First-principles data

According to r2SCAN+rVV10, Cu4SnTe4 in P2/m, monoclinic has a formation energy of -0.10 eV/atom. At the r2SCAN level, BaSr5O6 in C2/m, monoclinic shows a volume of 17.9 Å³/atom. According to HSE06 with spin-orbit coupling, KNbMoO6 in P4bm, tetragonal has an excess of the least direct gap over the band gap by HSE06 with spin-orbit coupling of 0.00 eV and a narrowing of HSE06's band gap by spin-orbit coupling of 0.00 eV. According to HSE06+D3, Bi2NiHfO6 in Pc, monoclinic has a largest atomic moment of 1.69 μB, a magnetisation of 0.00 T and a lead of parallel spins over the best other order of -38 meV per magnetic atom. At the r2SCAN level, GdAl22O34 in P-1, triclinic shows a density of 3.53 g/cm³, an energy above competing phases of 62 meV/atom and a cohesive energy of 6.40 eV/atom. According to r2SCAN, SrCrN2 in I-42d, tetragonal has a density of 4.87 g/cm³, a cohesive energy of 4.57 eV/atom and a states at Fermi level of 0.197 per eV per atom. At the r2SCAN+U level, a (110) slab of Zn2MnO3 in Cm, monoclinic shows a surface energy of 1.13 J/m2. At the r2SCAN level, Al2Mo2O7 in P-1 shows a density of 5.40 g/cm³, an energy above competing phases of 79 meV/atom and a cohesive energy of 6.06 eV/atom. According to r2SCAN, InTiWN2 in Amm2, orthorhombic has a volume of 13.8 Å³/atom. According to r2SCAN, the (001) surface of Pb2ScOsO6 in Ima2 has a surface energy of 0.58 J/m2. According to r2SCANh, La5Ti4RuO18 in R3, rhombohedral has a theoretical band gap of 2.06 eV. According to r2SCAN+rVV10, the (111) surface of MnBi in P4/nmm (remark: perhaps lowered by a distortion) has a surface energy of 0.27 J/m2. According to r2SCAN, ScCoAsTe in P3m1, trigonal has a theoretical band gap of 0.00 eV. In experiments on K2MnO4 (Pnma), the formation enthalpy is -1180 kJ/mol (orthorhombic). At the r2SCANh level, K2MnO4 in Pnma, orthorhombic shows a formation energy of -1.68 eV/atom. According to r2SCAN+rVV10, FeTa2S6 in P-1, triclinic (spin-unpolarized) has a volume of 19.0 Å³/atom. According to r2SCAN+rVV10, CaYNTe in R3m has a density of 5.22 g/cm³, an energy above competing phases of 396 meV/atom and a cohesive energy of 5.05 eV/atom.